{"compound": "Zr₅C₂N₃", "space_group": "C2/m", "system": "under +3.6% shear between [010] and [100]", "method": "SevenNet-0 (machine-learned potential)", "total energy per atom referenced to zero strain [meV/atom]": 7.225, "shear stress [GPa]": 5.100}
{"compound": "Li₂PbMgP₂O₈", "space_group": "P3̄", "system": "uniaxial ε_[112̄0] = +1.6%, ε_⊥ = 0", "method": "CHGNet 0.3.0 (machine-learned potential)", "total energy per atom referenced to zero strain [meV/atom]": 1.135, "uniaxial stress (tension positive) [GPa]": 1.851}
{"compound": "MoSe₂ (molybdenum diselenide)", "system": "two-dimensional (2D) nanosheet, isotropic in-plane strain of +0.5%", "method": "PBEsol", "total energy per atom referenced to zero strain [meV/atom]": 0.550, "average in-plane stress (tensile positive) [N/m]": 0.709}
{"compound": "TiMoS₄", "space_group": "P6̄m2", "system": "under uniaxial strain of +0.75% in the [11̄00] direction", "method": "PBE+D3(BJ)", "total energy per atom referenced to zero strain [meV/atom]": 0.455, "uniaxial stress (tension positive) [GPa]": 1.301}
{"compound": "NaNbO₃ (sodium niobate)", "space_group": "R3m", "system": "under +4.5% shear between [11̄00] and [112̄0]", "method": "PET-OMat-S (machine-learned potential)", "total energy per atom referenced to zero strain [meV/atom]": 4.311, "shear stress [GPa]": 2.312}
{"compound": "Ni2Cu3", "space_group": "I4/mmm", "system": "+2% uniaxial strain along [110]", "method": "PET-OMAD-S (machine-learned potential)", "total energy per atom referenced to zero strain [meV/atom]": 1.258, "uniaxial stress (tension positive) [GPa]": 1.925}
{"compound": "SrZrO₃ (SZO)", "space_group": "Pnma", "system": "uniaxial ε_[010] = +1.5%, ε_⊥ = 0", "method": "rigid-ion Morse (force field)", "total energy per atom referenced to zero strain [meV/atom]": 2.945, "uniaxial stress (tension positive) [GPa]": 4.397}
{"compound": "chalcopyrite CuTlSe₂", "system": "(001)-plane biaxial strain: +1.5%", "method": "PBE+D3(BJ)", "total energy per atom referenced to zero strain [meV/atom]": 1.799, "average in-plane stress (tensile positive) [GPa]": 0.680}
{"compound": "Ge₃Si", "space_group": "R3m", "system": "under +2.4% shear between [0001] and [112̄0]", "method": "Tersoff (force field)", "total energy per atom referenced to zero strain [meV/atom]": 2.065, "shear stress [GPa]": 1.253}
{"compound": "Ge3Si7", "space_group": "Imm2", "system": "+1.6% biaxial strain in the (001) plane, other dimensions held", "method": "Tersoff (force field)", "total energy per atom referenced to zero strain [meV/atom]": 6.648, "average in-plane stress (tensile positive) [GPa]": 3.101}
{"compound": "Ge₄Se₃Te", "space_group": "Pm", "system": "(001)-plane biaxial strain: -1%", "method": "r2SCAN+rVV10", "total energy per atom referenced to zero strain [meV/atom]": 1.587, "average in-plane stress (tensile positive) [GPa]": -0.960}
{"compound": "Hf4ZrN5", "space_group": "R-3m", "system": "-1.5% biaxial strain in the (0001) plane", "method": "PET-MAD-S 1.6 (machine-learned potential)", "total energy per atom referenced to zero strain [meV/atom]": 5.898, "average in-plane stress (tensile positive) [GPa]": -5.401}
{"compound": "HfZr₃O₈", "space_group": "Amm2", "system": "under uniaxial strain of +0.5% in the [100] direction", "method": "PET-OMAD-S (machine-learned potential)", "total energy per atom referenced to zero strain [meV/atom]": 0.200, "uniaxial stress (tension positive) [GPa]": 1.182}
{"compound": "wurtzite AlN", "space_group": "P63mc", "system": "+2.25% shear strain between [1-100] and [0001]", "method": "WC", "total energy per atom referenced to zero strain [meV/atom]": 1.845, "shear stress [GPa]": 2.494}
{"compound": "Mg3ZnO4", "space_group": "C2/m", "system": "+0.5% biaxial strain in the (001) plane", "method": "PBE", "total energy per atom referenced to zero strain [meV/atom]": 0.377, "average in-plane stress (tensile positive) [GPa]": 1.486}
{"compound": "BaHfN₂", "space_group": "R3m", "system": "biaxially strained by +2.4% in the (0001) plane, cell otherwise fixed", "method": "LDA", "total energy per atom referenced to zero strain [meV/atom]": 15.03, "average in-plane stress (tensile positive) [GPa]": 5.080}
{"compound": "SrPbRu₂O₆", "space_group": "I4̄2m", "system": "(100)-plane biaxial strain: +2.4%", "method": "MACE-MPA-0 (machine-learned potential)", "total energy per atom referenced to zero strain [meV/atom]": 9.318, "average in-plane stress (tensile positive) [GPa]": 4.845}
{"compound": "TaCd₃", "space_group": "Pm3̄m", "system": "(001)-plane biaxial strain: +0.5%", "method": "PET-OMat-S (machine-learned potential)", "total energy per atom referenced to zero strain [meV/atom]": 0.404, "average in-plane stress (tensile positive) [GPa]": 0.618}
{"compound": "HfZrMoN₃", "space_group": "P3m1", "system": "(0001)-plane biaxial strain: -2.4%", "method": "MACE-MPA-0 (machine-learned potential)", "total energy per atom referenced to zero strain [meV/atom]": 18.67, "average in-plane stress (tensile positive) [GPa]": -11.13}
{"compound": "BaTiO₃ (BTO)", "space_group": "Amm2", "system": "(001)-plane biaxial strain: +1%", "method": "LDA", "total energy per atom referenced to zero strain [meV/atom]": 2.787, "average in-plane stress (tensile positive) [GPa]": 3.720}
{"compound": "HfTiCu₂Ge₂", "space_group": "I4mm", "system": "(110)-plane biaxial strain: +3.6%", "method": "SevenNet-0 (machine-learned potential)", "total energy per atom referenced to zero strain [meV/atom]": 22.53, "average in-plane stress (tensile positive) [GPa]": 6.345}
{"compound": "FeSe (iron(II) selenide)", "system": "two-dimensional (2D) nanosheet, isotropic in-plane strain of +1%", "method": "PET-OMAD-S (machine-learned potential)", "total energy per atom referenced to zero strain [meV/atom]": 1.915, "average in-plane stress (tensile positive) [N/m]": 0.912}
{"compound": "fluorite cadmium fluoride", "space_group": "Fm3̄m", "system": "(001)-plane biaxial strain: -1.2%", "method": "PBEsol", "total energy per atom referenced to zero strain [meV/atom]": 2.367, "average in-plane stress (tensile positive) [GPa]": -2.429}
{"compound": "Al₃SbAs₂", "space_group": "P3m1", "system": "(0001)-plane biaxial strain: -4.5%", "method": "PBEsol+D3", "total energy per atom referenced to zero strain [meV/atom]": 47.73, "average in-plane stress (tensile positive) [GPa]": -7.210}
{"compound": "B₂NP", "space_group": "P3m1", "system": "under uniaxial strain of +0.5% in the [11̄00] direction", "method": "PBEsol", "total energy per atom referenced to zero strain [meV/atom]": 0.280, "uniaxial stress (tension positive) [GPa]": 2.146}
{"compound": "In₂Al₂N₃As", "space_group": "Pm", "system": "under +3.38% shear between [100] and [010]", "method": "PET-MAD-S 1.6 (machine-learned potential)", "total energy per atom referenced to zero strain [meV/atom]": 2.899, "shear stress [GPa]": 1.760}
{"compound": "ZnTiIr₂", "space_group": "Fm3̄m", "system": "(111)-plane biaxial strain: -1.6%", "method": "PBE", "total energy per atom referenced to zero strain [meV/atom]": 10.73, "average in-plane stress (tensile positive) [GPa]": -7.623}
{"compound": "TiSn₃S₆Se₂", "space_group": "Cm", "system": "(001)-plane biaxial strain: -1.2%", "method": "PBEsol", "total energy per atom referenced to zero strain [meV/atom]": 1.948, "average in-plane stress (tensile positive) [GPa]": -1.054}
{"compound": "Ga₃PAs₂", "space_group": "Pmm2", "system": "(100)-plane biaxial strain: +3%", "method": "GFN1-xTB (tight binding)", "total energy per atom referenced to zero strain [meV/atom]": 15.37, "average in-plane stress (tensile positive) [GPa]": 3.397}
{"compound": "K₂PbSnO₃", "space_group": "C2", "system": "biaxially strained by +2% in the (001) plane, cell otherwise fixed", "method": "PBEsol", "total energy per atom referenced to zero strain [meV/atom]": 2.288, "average in-plane stress (tensile positive) [GPa]": 1.054}
{"compound": "InAs (indium arsenide)", "system": "(001)-plane biaxial strain: -1%", "method": "PBE", "total energy per atom referenced to zero strain [meV/atom]": 1.490, "average in-plane stress (tensile positive) [GPa]": -0.711}
{"compound": "rutile hafnia", "system": "under uniaxial strain of +1% in the [110] direction", "method": "SevenNet-0+D3(BJ) (machine-learned potential)", "total energy per atom referenced to zero strain [meV/atom]": 1.384, "uniaxial stress (tension positive) [GPa]": 3.502}